Calculated properties

| formula | symmetry | case | theory | remark | result |
|---|---|---|---|---|---|
| orthorhombic Y2RhNi3Ga4 | C222, No. 21 | substitutional Co on the Ni site (4-fold site), 1 in every 9 substituted | HSE12s | - | density of states N(E) averaged over approximately E_F ± 0.4 eV 0.435 states/eV per atom |
| Ba2IrGaN | P4/mmm | O substituting for N, 25% O | TM | doubtful: the cells may differ in a second way, such as a distortion that only some of them made, so their differences needn't come from the stated change | density of states N(E) averaged over approximately E_F ± 0.4 eV 0.576 states/eV per atom |
| BaMg11Zn | C2/m | neutral Mg interstitial, 52-atom cell | HSE06 | - | density of states N(E) averaged over approximately E_F ± 0.4 eV 0.367 states/eV per atom |
| B2 YRh | Pm-3m, No. 221 | - | PBEsol+U+SOC | - | density of states N(E) averaged over approximately E_F ± 0.4 eV 0.476 states/eV per atom |
| orthorhombic CaScNi2Al4 | Amm2, No. 38 | substitutional Y on the Ca site, 1 in every 4 substituted | r2SCAN+rVV10 | - | density of states N(E) averaged over approximately E_F ± 0.4 eV 0.454 states/eV per atom |
| hexagonal Ni3Fe | P63/mmc, No. 194 | substitutional Al on the Fe site, 1 in every 6 substituted | HSE12 | - | density of states N(E) averaged over approximately E_F ± 0.4 eV 0.227 states/eV per atom; near-E_F spin polarization -17.23 %; total spin magnetic moment of the cell 28.92 Bohr magnetons; largest local magnetic moment (spin contribution) 3.543 Bohr magnetons |
| trigonal Sr3NbTi2O9 | P-3m1, No. 164 | substitutional S on the O site (next to 2 Ti), 1 in every 27 substituted | BLYP | - | density of states N(E) averaged over approximately E_F ± 0.4 eV 0.195 states/eV per atom |
| tetragonal Sc12GaAl3 | P4/mmm, No. 123 | neutral Sc monovacancy (site 4 of 5), 32-atom supercell | r2SCAN+SOC | - | density of states N(E) averaged over approximately E_F ± 0.4 eV 1.228 states/eV per atom |